Simulation summary

Task: estimate the G0W0@ωB97X-D3(BJ)//ωB97X-D3(BJ) result for gaseous InFI2 (name: fluorodiiodoindium) (remark: not checked against measurements).
Answer: binding energy of occupied level 8 (counted from the highest, with levels of like energy grouped) 21.5 eV, binding energy of occupied level 9 (counted from the highest, with levels of like energy grouped) 26.1 eV and binding energy of occupied level 10 (counted from the highest, with levels of like energy grouped) 34.8 eV

Task: estimate the HISS result for missing O atom with H added, near the boundary of amorphous HfO₂ on amorphous SiO₂ (model 2) (at a depth of 1.0 Å in amorphous HfO₂ from interface 1) (remark: one site in one model; a metastable level in HSE06; the passivant doesn't stay bonded at the defect; a nearby site is lower; a lower state of another sort isn't counted; its depth differs with its charge; the same calculation in HSE06 missed its lab check).
Answer: transition level above valence band of amorphous HfO2 (+3/+2) 4.51 eV